Relaxed structures from a DFT study of AlH2(dmap) adsorbed on Al/Cu-terminated θ-CuAl2(101)

They can include metastable forms and reference structures, such as a clean host or a free molecule. Learned potentials proposed many of the starting structures, and made any amorphous part.

A slab (Al49C5Cu24H14NO), relaxed in rev-vdW-DF2 with the first 30 atoms held:
94
Lattice="12.0884 0 0 -3.0221 11.6434 0 0 0 25" pbc="T T F"
Al 3.979 2.763 6
Al 10.023 2.763 6
Al 0.957 6.644 6
Al 7.001 6.644 6
Al -2.065 10.525 6
Al 3.979 10.525 6
Cu 0 1.254 6.348
Cu 6.044 1.254 6.348
Cu 3.022 5.135 6.348
Cu 9.066 5.135 6.348
Cu 0 9.016 6.348
Cu 6.044 9.016 6.348
Al 0.957 3.626 6.696
Al 7.001 3.626 6.696
Al 3.979 7.507 6.696
Al 10.023 7.507 6.696
Al 0.957 11.388 6.696
Al 7.001 11.388 6.696
Al 2.065 1.235 7.896
Al 8.11 1.235 7.896
Al -0.957 5.116 7.896
Al 5.088 5.116 7.896
Al 2.065 8.997 7.896
Al 8.11 8.997 7.896
Cu 3.022 3.607 8.244
Cu 9.066 3.607 8.244
Cu 0 7.488 8.244
Cu 6.044 7.488 8.244
Cu 3.022 11.369 8.244
Cu 9.066 11.369 8.244
Al 5.062 2.084 8.57
Al 11.109 2.085 8.584
Al 2.048 5.951 8.597
Al 8.085 5.958 8.592
Al -0.986 9.84 8.583
Al 5.057 9.851 8.569
Al 7.027 3.545 9.715
Al 3.969 7.485 9.713
Al 7.018 11.328 9.747
Al 0.94 11.371 9.694
Al 0.966 3.552 9.758
Al 10.028 7.445 9.761
Cu 9.054 2.028 10.14
Cu -0.028 5.918 10.141
Cu 9.059 9.798 10.139
Cu 3.004 2.039 10.156
Cu 6.017 5.93 10.173
Cu 2.973 9.813 10.154
Al 0.964 0.49 10.502
Al 6.99 0.49 10.507
Al 3.987 4.342 10.5
Al 10.027 4.359 10.506
Al 7.052 8.237 10.492
Al 0.939 8.265 10.478
Al 5.098 9.759 11.5
Al 11.08 1.989 11.648
Al 2.012 5.86 11.594
Al 8.079 5.865 11.63
Al 5.026 1.957 11.669
Al -1.028 9.759 11.679
Cu 6.115 4.228 11.944
Cu 9.095 0.404 12.026
Cu 0.013 4.307 12.031
Cu 3.035 8.219 12.043
Cu 2.986 0.448 12.057
Cu 9.086 8.178 12.051
Al 1.619 10.381 12.215
Al 7.707 2.451 12.336
Al 4.701 6.344 12.26
Al -1.359 6.391 12.339
Al 7.747 10.291 12.318
Al 1.636 2.518 12.356
H 2.442 9.045 13.402
O 4.599 6.349 14.155
Al 3.068 7.415 14.281
H 5.703 9.07 14.389
H 4.454 10.29 14.717
H 6.467 7.032 14.753
H 6.52 4.563 14.866
C 5.608 6.489 15.189
H 1.893 6.833 15.184
C 5.053 9.488 15.169
C 6.061 5.132 15.688
N 4.155 8.44 15.715
H 5.681 9.909 15.973
H 5.205 4.558 16.074
C 4.949 7.318 16.296
H 2.676 9.838 16.276
H 6.81 5.247 16.488
C 3.271 9.041 16.741
H 4.245 6.677 16.852
H 5.703 7.708 17.003
H 2.591 8.274 17.133
H 3.87 9.469 17.561

A slab (Al49C5Cu24H14NO), relaxed in rev-vdW-DF2 with the first 30 atoms held:
94
Lattice="12.0884 0 0 -3.0221 11.6434 0 0 0 25" pbc="T T F"
Al 3.979 2.763 6
Al 10.023 2.763 6
Al 0.957 6.644 6
Al 7.001 6.644 6
Al -2.065 10.525 6
Al 3.979 10.525 6
Cu 0 1.254 6.348
Cu 6.044 1.254 6.348
Cu 3.022 5.135 6.348
Cu 9.066 5.135 6.348
Cu 0 9.016 6.348
Cu 6.044 9.016 6.348
Al 0.957 3.626 6.696
Al 7.001 3.626 6.696
Al 3.979 7.507 6.696
Al 10.023 7.507 6.696
Al 0.957 11.388 6.696
Al 7.001 11.388 6.696
Al 2.065 1.235 7.896
Al 8.11 1.235 7.896
Al -0.957 5.116 7.896
Al 5.088 5.116 7.896
Al 2.065 8.997 7.896
Al 8.11 8.997 7.896
Cu 3.022 3.607 8.244
Cu 9.066 3.607 8.244
Cu 0 7.488 8.244
Cu 6.044 7.488 8.244
Cu 3.022 11.369 8.244
Cu 9.066 11.369 8.244
Al 5.073 2.09 8.586
Al 11.121 2.083 8.591
Al 2.058 5.973 8.586
Al 8.1 5.968 8.591
Al -0.99 9.824 8.595
Al 5.053 9.838 8.619
Al 7.019 3.57 9.743
Al 0.913 11.343 9.701
Al 0.966 3.569 9.754
Al 3.983 7.449 9.798
Al 10.037 7.446 9.768
Al 7.025 11.333 9.758
Cu 9.07 2.043 10.136
Cu 2.999 2.054 10.124
Cu -0.01 5.929 10.142
Cu 6.043 5.922 10.14
Cu 2.98 9.82 10.205
Cu 9.054 9.809 10.154
Al 0.961 0.509 10.498
Al 7.046 0.521 10.472
Al 4.024 4.367 10.463
Al 10.039 4.377 10.508
Al 0.966 8.289 10.524
Al 7.027 8.252 10.507
Al 5.03 2.044 11.617
Al 2.057 5.826 11.556
Al -0.929 9.812 11.641
Al 11.093 2.003 11.665
Al 8.074 5.885 11.65
Al 5.068 9.754 11.656
Cu 9.102 0.428 12.038
Cu 3.014 0.468 12.016
Cu 0.032 4.32 12.04
Cu 6.098 4.28 12.031
Cu 9.115 8.207 12.044
Cu 3.069 8.163 12.097
Al 1.664 2.529 12.348
Al 7.798 2.565 12.324
Al 4.724 6.318 12.33
Al -1.352 6.398 12.34
Al 2.107 10.982 12.259
Al 7.739 10.303 12.35
H 2.178 8.084 13.435
O 2.682 10.801 14.048
Al 3.284 9.078 14.346
H 0.252 9.55 14.523
H 5.615 1.843 14.669
H 3.985 0.007 14.832
H 0.348 7.848 15.027
C 2.002 11.463 15.162
H 4.553 8.893 15.289
C 0.461 8.884 15.372
C 5.7 1.132 15.502
H 6.769 0.974 15.716
N 1.845 9.091 15.866
H -0.267 9.084 16.178
C 2.037 10.486 16.341
H 5.221 1.585 16.385
H 2.033 7.105 16.551
H 3.026 10.53 16.826
C 2.141 8.124 16.945
H 1.27 10.753 17.09
H 3.173 8.266 17.288
H 1.444 8.258 17.789

A slab (Al49C5Cu24H14NO), relaxed in rev-vdW-DF2 with the first 30 atoms held:
94
Lattice="12.0884 0 0 -3.0221 11.6434 0 0 0 25" pbc="T T F"
Al 3.979 2.763 6
Al 10.023 2.763 6
Al 0.957 6.644 6
Al 7.001 6.644 6
Al -2.065 10.525 6
Al 3.979 10.525 6
Cu 0 1.254 6.348
Cu 6.044 1.254 6.348
Cu 3.022 5.135 6.348
Cu 9.066 5.135 6.348
Cu 0 9.016 6.348
Cu 6.044 9.016 6.348
Al 0.957 3.626 6.696
Al 7.001 3.626 6.696
Al 3.979 7.507 6.696
Al 10.023 7.507 6.696
Al 0.957 11.388 6.696
Al 7.001 11.388 6.696
Al 2.065 1.235 7.896
Al 8.11 1.235 7.896
Al -0.957 5.116 7.896
Al 5.088 5.116 7.896
Al 2.065 8.997 7.896
Al 8.11 8.997 7.896
Cu 3.022 3.607 8.244
Cu 9.066 3.607 8.244
Cu 0 7.488 8.244
Cu 6.044 7.488 8.244
Cu 3.022 11.369 8.244
Cu 9.066 11.369 8.244
Al 5.051 2.069 8.579
Al 11.13 2.089 8.589
Al 2.051 5.956 8.601
Al 8.077 5.954 8.571
Al -0.992 9.835 8.61
Al 5.047 9.834 8.584
Al 7.013 3.551 9.688
Al 10.025 7.439 9.734
Al 3.969 7.484 9.715
Al 6.958 11.346 9.676
Al 0.975 3.562 9.768
Al 0.972 11.328 9.768
Cu 9.056 2.051 10.12
Cu -0.006 5.914 10.149
Cu 3.002 2.03 10.151
Cu 6.023 5.952 10.159
Cu 3.012 9.811 10.163
Cu 9.012 9.785 10.162
Al 0.971 0.505 10.486
Al 7.01 0.487 10.51
Al 3.967 4.37 10.512
Al 10.069 4.353 10.499
Al 0.955 8.25 10.496
Al 6.871 8.378 10.58
Al 8.075 5.799 11.574
Al -1.026 9.731 11.627
Al 5.024 1.95 11.658
Al 11.069 2.011 11.69
Al 2.028 5.888 11.696
Cu 6.059 4.236 11.912
Cu 9.04 0.47 11.98
Cu 8.986 8.09 12.014
Cu 2.988 8.19 12.007
Al 4.982 9.816 12.004
Cu 3.021 0.403 12.05
Cu 0.035 4.295 12.052
Al 4.734 6.501 12.248
Al 8.061 10.837 12.185
Al 7.707 2.522 12.334
Al -1.314 6.421 12.314
Al 1.71 2.536 12.356
Al 1.651 10.272 12.361
Al 6.913 8.386 13.464
H 7.995 9.935 13.626
H 5.599 9.469 13.723
O 5.788 6.881 13.751
H 4.416 4.678 14.637
H 6.742 5.455 14.909
C 5.919 6.189 15.011
H 8.694 6.479 15.164
H 9.478 8.067 15.234
C 4.641 5.458 15.38
H 3.791 6.155 15.429
N 7.38 8.122 15.503
C 8.69 7.447 15.681
H 8.238 10.022 15.866
C 6.271 7.272 16.021
H 6.463 9.958 16.029
H 5.391 7.922 16.152
C 7.398 9.417 16.227
H 4.757 4.964 16.358
H 8.893 7.297 16.756
H 6.546 6.843 17.001
H 7.509 9.243 17.31

A slab (Al49C5Cu24H14NO), relaxed in rev-vdW-DF2 with the first 30 atoms held:
94
Lattice="12.0884 0 0 -3.0221 11.6434 0 0 0 25" pbc="T T F"
Al 3.979 2.763 6
Al 10.023 2.763 6
Al 0.957 6.644 6
Al 7.001 6.644 6
Al -2.065 10.525 6
Al 3.979 10.525 6
Cu 0 1.254 6.348
Cu 6.044 1.254 6.348
Cu 3.022 5.135 6.348
Cu 9.066 5.135 6.348
Cu 0 9.016 6.348
Cu 6.044 9.016 6.348
Al 0.957 3.626 6.696
Al 7.001 3.626 6.696
Al 3.979 7.507 6.696
Al 10.023 7.507 6.696
Al 0.957 11.388 6.696
Al 7.001 11.388 6.696
Al 2.065 1.235 7.896
Al 8.11 1.235 7.896
Al -0.957 5.116 7.896
Al 5.088 5.116 7.896
Al 2.065 8.997 7.896
Al 8.11 8.997 7.896
Cu 3.022 3.607 8.244
Cu 9.066 3.607 8.244
Cu 0 7.488 8.244
Cu 6.044 7.488 8.244
Cu 3.022 11.369 8.244
Cu 9.066 11.369 8.244
Al 5.046 2.059 8.58
Al 11.115 2.086 8.596
Al 2.05 5.969 8.584
Al 8.097 5.971 8.58
Al -0.982 9.845 8.579
Al 5.061 9.842 8.578
Al 6.958 3.587 9.668
Al 3.99 7.461 9.742
Al 0.96 11.324 9.748
Al 7.017 11.31 9.715
Al 0.982 3.57 9.76
Al 10.035 7.446 9.759
Cu 9.03 2.045 10.145
Cu -0.007 5.923 10.144
Cu 6.024 5.93 10.125
Cu 3.006 9.818 10.145
Cu 9.045 9.788 10.149
Cu 3.032 2.04 10.196
Al 0.963 0.469 10.496
Al 4.004 4.349 10.515
Al 10.05 4.407 10.473
Al 0.976 8.239 10.49
Al 6.992 8.257 10.505
Al 6.903 0.588 10.624
Al 11.108 2.005 11.601
Al 2.033 5.867 11.643
Al 5.04 9.771 11.612
Al 8.049 5.892 11.652
Al -1.024 9.71 11.652
Cu 9.114 0.405 11.941
Al 5.01 2.027 11.89
Cu 2.987 0.376 12.029
Cu 0.022 4.315 12.035
Cu 6.069 4.335 11.986
Cu 3.054 8.181 12.028
Cu 9.068 8.164 12.038
Al 8.11 3.012 12.213
Al 1.659 2.524 12.334
Al 4.694 6.392 12.323
Al 1.612 10.224 12.302
Al 7.698 10.259 12.34
Al -1.321 6.428 12.351
H 4.887 1.989 13.691
O 7.977 2.896 14.057
H 7.218 0.197 14.248
Al 6.095 3.105 14.27
H 9.107 1.253 14.635
H 10.63 3.208 14.607
H 2.518 11.57 14.774
C 6.544 0.208 15.118
C 8.765 2.212 15.071
H 5.589 4.155 15.36
C 9.962 3.051 15.467
N 6.485 1.559 15.72
H 9.639 4.035 15.839
H 3.875 11.11 15.856
C 7.809 1.97 16.237
H 10.539 2.542 16.255
H 4.492 1.331 16.359
C 5.472 1.574 16.793
H 7.666 2.913 16.79
H 8.219 1.215 16.933
H 5.424 2.576 17.237
H 5.716 0.829 17.571

A slab (Al49C5Cu24H14NO), relaxed in rev-vdW-DF2 with the first 30 atoms held:
94
Lattice="12.0884 0 0 -3.0221 11.6434 0 0 0 25" pbc="T T F"
Al 3.979 2.763 6
Al 10.023 2.763 6
Al 0.957 6.644 6
Al 7.001 6.644 6
Al -2.065 10.525 6
Al 3.979 10.525 6
Cu 0 1.254 6.348
Cu 6.044 1.254 6.348
Cu 3.022 5.135 6.348
Cu 9.066 5.135 6.348
Cu 0 9.016 6.348
Cu 6.044 9.016 6.348
Al 0.957 3.626 6.696
Al 7.001 3.626 6.696
Al 3.979 7.507 6.696
Al 10.023 7.507 6.696
Al 0.957 11.388 6.696
Al 7.001 11.388 6.696
Al 2.065 1.235 7.896
Al 8.11 1.235 7.896
Al -0.957 5.116 7.896
Al 5.088 5.116 7.896
Al 2.065 8.997 7.896
Al 8.11 8.997 7.896
Cu 3.022 3.607 8.244
Cu 9.066 3.607 8.244
Cu 0 7.488 8.244
Cu 6.044 7.488 8.244
Cu 3.022 11.369 8.244
Cu 9.066 11.369 8.244
Al 5.07 2.084 8.586
Al 11.104 2.076 8.573
Al 2.029 5.961 8.595
Al 8.079 5.953 8.583
Al 5.072 9.845 8.591
Al -0.973 9.85 8.582
Al 0.973 3.549 9.707
Al 3.973 7.445 9.748
Al 10.006 7.478 9.701
Al 0.961 11.334 9.725
Al 7.009 3.561 9.764
Al 7.025 11.329 9.757
Cu 3.01 2.034 10.138
Cu 9.044 2.025 10.148
Cu 6.003 5.916 10.143
Cu 2.997 9.787 10.12
Cu -0.043 5.953 10.183
Cu 9.081 9.811 10.165
Al 1.001 0.443 10.537
Al 7.008 0.48 10.5
Al 10.019 4.331 10.508
Al 3.975 4.364 10.507
Al 6.99 8.26 10.477
Al 0.842 8.333 10.595
Al 11.098 1.944 11.622
Al 2.018 5.882 11.607
Al 8.022 5.867 11.619
Al 5.045 1.99 11.652
Al 5.017 9.753 11.661
Cu 0.043 4.243 11.933
Cu 3.061 0.441 12.035
Cu 9.079 0.412 12.042
Cu 6.047 4.297 12.038
Cu 3.017 8.19 12.021
Cu 9.035 8.163 11.982
Al -1.063 9.784 11.968
Al 1.672 2.498 12.331
Al 7.701 2.506 12.345
Al -1.433 6.35 12.268
Al 4.662 6.396 12.34
Al 7.681 10.252 12.325
Al 1.782 10.405 12.266
H -1.139 9.796 13.801
O -1.258 6.629 14.093
Al -1.951 8.372 14.328
H 1.139 7.976 14.526
H -1.018 3.946 14.586
H 0.529 5.852 14.801
H 0.965 9.648 15.093
C -0.512 5.969 15.152
H 8.934 8.529 15.368
C 0.904 8.596 15.402
C -1.108 4.609 15.459
H 9.916 4.705 15.724
N -0.461 8.317 15.896
H 1.654 8.405 16.191
H -0.571 4.139 16.298
C -0.586 6.915 16.351
H -0.753 10.281 16.596
H -1.574 6.814 16.829
C -0.794 9.254 16.985
H 0.191 6.665 17.097
H -1.811 9.052 17.342
H -0.077 9.156 17.819

A slab (Al49C5Cu24H14NO), relaxed in rev-vdW-DF2 with the first 30 atoms held:
94
Lattice="12.0884 0 0 -3.0221 11.6434 0 0 0 25" pbc="T T F"
Al 3.979 2.763 6
Al 10.023 2.763 6
Al 0.957 6.644 6
Al 7.001 6.644 6
Al -2.065 10.525 6
Al 3.979 10.525 6
Cu 0 1.254 6.348
Cu 6.044 1.254 6.348
Cu 3.022 5.135 6.348
Cu 9.066 5.135 6.348
Cu 0 9.016 6.348
Cu 6.044 9.016 6.348
Al 0.957 3.626 6.696
Al 7.001 3.626 6.696
Al 3.979 7.507 6.696
Al 10.023 7.507 6.696
Al 0.957 11.388 6.696
Al 7.001 11.388 6.696
Al 2.065 1.235 7.896
Al 8.11 1.235 7.896
Al -0.957 5.116 7.896
Al 5.088 5.116 7.896
Al 2.065 8.997 7.896
Al 8.11 8.997 7.896
Cu 3.022 3.607 8.244
Cu 9.066 3.607 8.244
Cu 0 7.488 8.244
Cu 6.044 7.488 8.244
Cu 3.022 11.369 8.244
Cu 9.066 11.369 8.244
Al 5.052 2.077 8.592
Al 11.116 2.071 8.586
Al 2.04 5.968 8.587
Al 8.075 5.959 8.583
Al -0.981 9.847 8.568
Al 5.071 9.849 8.588
Al 0.948 3.597 9.715
Al 10.008 7.485 9.694
Al 0.977 11.312 9.718
Al 7.002 3.561 9.758
Al 4.002 7.447 9.758
Al 7.016 11.315 9.763
Cu 9.037 2.037 10.138
Cu 6.028 5.914 10.145
Cu 3.012 9.792 10.137
Cu 9.047 9.795 10.15
Cu 2.987 2.058 10.182
Cu -0.044 5.933 10.155
Al 0.982 0.442 10.495
Al 7.017 0.472 10.498
Al 3.997 4.369 10.499
Al 10.011 4.381 10.471
Al 0.956 8.244 10.515
Al 7.008 8.248 10.501
Al 11.103 1.985 11.536
Al 5.052 1.971 11.61
Al 2.041 5.876 11.586
Al 5.04 9.755 11.648
Al 8.03 5.869 11.672
Al -1.019 9.707 11.666
Cu 3.065 0.337 11.95
Cu 9.096 0.432 12.034
Cu 6.056 4.288 12.039
Cu 3.056 8.173 12.026
Cu 9.033 8.202 12.049
Cu 0.003 4.331 12.053
Al -1.429 6.465 12.225
Al 1.67 2.454 12.26
Al 7.685 2.489 12.337
Al 4.684 6.374 12.346
Al 1.667 10.232 12.328
Al 7.685 10.271 12.354
H -0.716 5.153 13.373
O 2.04 2.851 14.076
Al 1.05 4.433 14.179
H 11.5 1.768 14.508
H 10.274 3.029 14.752
H 1.496 1.037 14.921
H 3.95 1.094 14.907
H 1.665 5.601 15.076
C 2.007 1.967 15.229
C 11.087 2.475 15.239
C 3.415 1.646 15.692
N 0.042 3.426 15.696
H 3.966 2.573 15.911
H 10.685 1.911 16.099
H 10.716 4.915 16.18
C 1.196 2.702 16.304
H 3.389 1.02 16.598
C -0.552 4.372 16.669
H 1.835 3.461 16.783
H 0.21 5.092 16.991
H 0.843 2 17.081
H -0.95 3.827 17.542
